Computed values

| crystal | space group | system | functional | remark | result |
|---|---|---|---|---|---|
| rhombohedral bismuth triselenide | - | B substitutional on Bi (BBi) | r2SCAN+rVV10 | - | d_min(B–Se), q = 0 1.97 Å; off-center displacement of B (charge state 0) 1.14 Å |
| amorphous indium gallium oxide with an atomic In:Ga ratio of 2:1 | - | O atom (bonded to 4 In; 3.81 Å from the defect) at an O vacancy holding one H (charge +1; as H on metal; the missing O was bonded to 2 In and 1 Ga; nearest metals Ga at 1.9 Å, In at 2.3 Å, In at 2.6 Å, In at 3.2 Å and In at 3.4 Å) | r2SCAN meta-GGA | not checked against measurements; a learned potential made the glass; without the cell's charged background, about 0.2 eV higher per unit of positive charge; with the core hole its sign may differ | initial-state ΔBE(O 1s) vs. the O mean in the defect-free film 0.08 eV; defect-induced initial-state shift in the O 1s binding energy of the same atom 0.03 eV |
| α-molybdic oxide | Pnma | interstitial Al atom (Alᵢ) | r2SCAN+rVV10 | this charge state isn't settled | d_min(Al–O), q = +3 1.77 Å; d_min(Al–O), q = +2 1.76 Å; d_min(Al–O), q = +1 1.77 Å |
| palladium silicide | P6̄2m | brittle cleavage parallel to the (101̄0) crystallographic plane, isotypic with Fe₂P, fracture between layers 1.49 Å apart, one face exposing Pd and Si, the other exposing Pd | r2SCAN meta-GGA | - | cleavage stress σ at an opening of 0.15 Å (unrelaxed) 13.4 GPa; cleavage stress σ at an opening of 0.3 Å (unrelaxed) 20.7 GPa; cleavage stress σ at an opening of 0.45 Å (unrelaxed) 23.9 GPa; cleavage stress σ at an opening of 0.6 Å (unrelaxed) 24.5 GPa; cleavage stress σ at an opening of 0.8 Å (unrelaxed) 22.9 GPa; cleavage stress σ at an opening of 1.05 Å (unrelaxed) 19.4 GPa |
| reaction Al(CH3)2Cl* → Al(CH3)2* + Cl* on Al-terminated γ-TiAl(110) precovered with 4.4 N(CH3)2 per nm² | - | periodic surface cell of 1.37 square nanometres | harmonic transition-state theory on RPBE//rev-vdW-DF2 | the saddle has no imaginary mode on a rigid slab; the layer rearranges into a higher form than its reference, and a lower one may exist; may be too fast, as any rise to the separated fragments isn't counted; the reactant is unbound in this method, so this means little | base-10 logarithm of the forward reaction rate constant in s⁻¹ at 200 °C -10.7; base-10 logarithm of the forward reaction rate constant in s⁻¹ at 300 °C -7.2; base-10 logarithm of the forward reaction rate constant in s⁻¹ at 400 °C -4.7 |
| zinc-blende GaAs | F-43m | Cr on Ga's site, charge 0, spin 3/2, about C3v symmetry, nucleus: As with 4 Ga at 2.45 to 2.46 Å, 6.18 Å from the atom with the most spin, mean of 6 alike | DD-PBE0 on HSE06 geometries | the isotropic part lacks core polarization | ⁷⁵As isotropic hfcc -0.17 MHz; ⁷⁵As anisotropic hyperfine constant b (A∥ = a + 2b) -2.07 MHz |
| C on S's site beside C on S's site across the layer in free-standing monolayer 2H-WS2 | - | - | r2SCAN+rVV10 + SOC | such values missed their lab check | acceptor ionization energy (1-/0) 0.73 eV; charge-state transition level (1-/0) under the CBM 0.98 eV; defect level ε(0/-1) with respect to the vacuum level -4.99 eV; charge-state transition level (2-/1-) referenced to the VBM 1.82 eV; charge-state transition level (2-/1-) under the CBM -0.11 eV; defect level ε(-1/-2) with respect to the vacuum level -3.91 eV |
| the reaction NO* → N* + O* on Al-terminated Ni2Al3(10-11) | - | - | rev-vdW-DF2 | this method missed its lab check | energy barrier for the surface reaction from the adsorbed initial state 0.05 eV |
| the reactant complex of the gas-phase protolysis Co(tmeda)Cl2 + H2O2 → Co(tmeda)(OOH)Cl + HCl | - | quartet; tmeda: tetramethylethylenediamine | ωB97M-V//ωB97X-D3(BJ) | not checked against measurements | enthalpy change from the free reactants at 298 K -66.3 kJ/mol |
| beryllium- and oxygen-doped cubic rocksalt Al₀.₇₅Sc₀.₂₅N (8.33% of cation sites and 8.33% of anion sites, respectively) | - | unstressed, disorder represented by a single Al₃₂Sc₁₂Be₄N₄₄O₄ quasirandom cell | DFT-LDA | not checked against measurements | a-axis length 4.129 Å |
| aluminum nitride | - | Mo substitutional on Al (MoAl), charge +2, spin 1/2, about Cs symmetry, nucleus: Mo with 4 N at 1.88 to 1.95 Å, part of the defect and with the most spin | DD-PBE0 on HSE06 geometries | transition-metal guests' couplings missed their lab check; the orbital term is left out, and may be large | isotropic ⁹⁵Mo hyperfine coupling a 74.6 MHz; molybdenum-95 axial hyperfine coupling b (A∥ = a + 2b) 30.9 MHz |
| reaction Ru(cymene)(tmm)* → Ru(tmm)* + cymene* on Ru(0001) precovered with 5.0 H per nm² | - | 1.59 nm² cell, cymene: p-cymene, tmm: trimethylenemethane | r2SCAN+rVV10//rev-vdW-DF2 | the same calculation in rev-vdW-DF2 missed its lab check on clean surfaces' barriers; the search may have missed a lower arrangement of the layer; the saddle is mainly another motion than the bond's breaking | energy barrier for the surface reaction from the adsorbed initial state 0.89 eV |